First-principles data

crystal  space group  system  theory  remark  result
low-density a-InGaZnO<sub>4</sub> (ρ = 5.24 g/cm³)  -  In atom (bonded to 4 O; to 5 O without the defect; 2.28 Å from the defect) at an O vacancy (charge 0; the missing O was bonded to 1 In, 1 Ga and 1 Zn; nearest metals Ga at 1.5 Å, Zn at 1.7 Å, In at 2.3 Å, Zn at 3.0 Å and Zn at 3.2 Å)  r²SCAN  not checked against measurements; a learned potential made the glass; the structure isn't a minimum in HSE06; with the core hole its sign may differ  ΔE<sub>B</sub>(In 1s, initial state) with respect to the pristine-film In average 0.25 eV; initial-state In 1s core-level binding energy shift relative to the same atom in the defect-free structure 0.39 eV
a-In-Zn-O (cation ratio In:Zn = 1:3)  -  O atom (neighbours Zn at 2.05 Å (which has 4 O), Zn at 2.05 Å (4 O), Zn at 2.13 Å (3 O), In at 2.16 Å (5 O); 1.91 Å from the defect) at an O vacancy (charge 0; the missing O was bonded to 1 In and 3 Zn; nearest metals Zn at 1.4 Å, Zn at 1.8 Å, In at 2.0 Å, Zn at 2.5 Å and Zn at 3.1 Å), 1 eV broadening, energy scale calibrated to ZnO's measured peak  r2SCAN with half a core hole  such values missed their lab check; a learned potential made the glass; the structure isn't a minimum in HSE06  O K-edge XANES onset energy at σ = 0.25 Mb 530.68 eV; O K-edge XAS intensity-weighted average energy (IWAE, 528–548 eV) 538.16 eV; oxygen K-edge absorption peak energy (1st of 3 peaks) 535.1 eV; absorption peak position E<sub>peak</sub> at the O K edge (peak 2 of 3) 537.3 eV; position of the 3rd of 3 oxygen K-edge X-ray absorption peaks 545.7 eV
an isolated pair of neutral S and Hf atoms  -  lowest electronic state found, head-on collision, by centre-of-mass energy  scalar-relativistic PBE0  not checked against measurements  r<sub>min</sub>(E = 1000 eV) 0.575 Å; r<sub>min</sub>(E = 3000 eV) 0.4063 Å
lone Ru adatom on a double pseudomorphic Pd layer supported on Ru(0001)  -  -  r2SCAN+rVV10  this method missed its lab check on metal adatoms; the added element's arrangement is assumed  E<sub>ads</sub> (vs. isolated atom, negative = bound) -3.989 eV
(001) SnF<sub>4</sub>  -  reaction Sn(HCOO)* + 3 F* → Sn vacancy + SnF3(HCOO)(g) at a top Sn atom (originally bonded to 6 F), 1.65 nm² cell  rev-vdW-DF2//r2SCAN+rVV10  not checked against measurements  ΔE<sub>des</sub> of the etch product 3.15 eV
SiMe2Cl2 adsorbed on Si(100)-(2×1), with one Cl on each dimer atom  -  coverage 0.85 per nm², intact  r2SCAN+rVV10  -  shortest adsorbate-surface Cl···Cl contact (non-bonded) 3.48 Å
SiC  P6<sub>3</sub>mc  arsenic substituting for silicon at a (0001) quadruple Shockley-type stacking fault, (4,4) in Zhdanov notation,, 4H polytype, Zhdanov numbers counted towards the Si face, charge +1  PBEsol on rescaled r2SCAN geometries (VASP)  not checked against measurements; uncertain by about 0.01 eV from the potential step across the fault  energy change on moving the guest from a bulk cubic site on its lower-energy side of the polar fault to the site nearest the fault plane (negative if bound) 0.130 eV; energy change on moving the guest from a bulk cubic site on its lower-energy side of the polar fault to the lowest-energy site near the fault (negative if bound) 0.089 eV
gas-phase reaction AlH2(hfac) → AlH(hfac) + H  -  hfac: hexafluoroacetylacetonate  CCSD(T)//PBE0-D3(BJ)  not checked against measurements  ΔH_298K of reaction 265.9 kJ mol⁻¹
β-Si<sub>3</sub>N<sub>4</sub>(0001) (NH<sub>2</sub>: 6.0 nm⁻², NH: 6.0 nm⁻²)  -  band of the bend of NH bonded to two Si (the highest in wavenumber of 4 such; one mode per cell) at the reacting site before the step N-HfCl3* + NH3 → N-HfCl2(NH2)* + HCl (earlier: HfCl4 binds at N-H and loses Cl as HCl), 1.5 nm² cell  rev-vdW-DF2  such values missed their lab check in r2SCAN+rVV10  vibrational frequency in the harmonic approximation 1187 1/cm
interstitial H defect in the near-interface region of model 2 of the SiO<sub>2</sub>/Si(001) stack  -  0.4 Å into the Si from interface 2, bonded to 2 Si at charge +1, bonded to 1 Si at charge -1  r²SCAN  one site in one model; a metastable level in HSE06; its depth differs with its charge; the same calculation in HSE06 missed its lab check  +1/0 CTL with respect to the VBM of Si 0.61 eV
gaseous LiH  -  name: lithium hydride  PBE0-D3(BJ)//ωB97X-D3(BJ)  this method's mean absolute error is over its lab check's limit; more diffuse functions might bind the anion more  adiabatic electron affinity E<sub>ea</sub> 0.44 eV
bond-breaking step that turns adsorbed Al(CH<sub>3</sub>)<sub>2</sub>F into adsorbed Al(CH<sub>3</sub>)<sub>2</sub> plus fluorine adatom on Al/Rh-terminated RhAl(110)  -  -  rev-vdW-DF2  this method missed its lab check  E<sub>a</sub> from the adsorbed reactant 0.88 eV; apparent activation barrier, referenced to the gas-phase reactant -0.83 eV
organosilicate glass (SiCOH) with 25% of its bridges as Si-CH<sub>2</sub>-Si (Si<sub>32</sub>C<sub>16</sub>O<sub>48</sub>H<sub>32</sub> model)  -  reaction Si-O + HBr → Si-Br + H-O of one molecule with one Si-O bond, lowest found in a search over such bonds  rev-vdW-DF2 on r2SCAN+rVV10 geometries  the same calculation in r2SCAN+rVV10 missed its lab check on reaction energies; the glass is a bond-switching model  E(product) − E(empty glass) − E(free molecule) -0.02 eV
atomic Si on the stepped Ir(211) surface  -  1.4 Si atoms/nm², most stable site  BEEF-vdW on rescaled rev-vdW-DF2 geometries  the same calculation in rev-vdW-DF2 missed its lab check on pure metals  adsorption energy (Si taken from solid Si, negative if exothermic) -2.04 eV
5-atom molybdenum cluster on the α-cristobalite SiO<sub>2</sub>(101) surface functionalized with 4.9 NH<sub>2</sub> groups per nm²  -  lowest flat-lying form  r2SCAN+rVV10  may include a change of the surface itself; the surface is metastable, as it has a lower form  r<sub>min</sub>(Mo-Mo) within the cluster 2.12 Å; minimum distance to surface N atoms 2.23 Å; Bader net charge on the supported cluster (positive = electron-deficient) 0.21 e; net spin magnetisation of the cluster by Hirshfeld partitioning 0.0 μ_B; cluster adhesion energy referenced to the unrelaxed gas-phase cluster in its supported shape (positive means bound) 3.23 eV
gaseous InMe2(GeH3)  -  name: (germyl)dimethylindium  CCSD(T)//ωB97X-D3(BJ)  not checked against measurements  VIE 8.83 eV; adiabatic IE 7.93 eV; vertical electron affinity (VEA) 0.14 eV; adiabatic electron affinity E<sub>ea</sub> 0.75 eV; vertical photodetachment energy of the anion 1.48 eV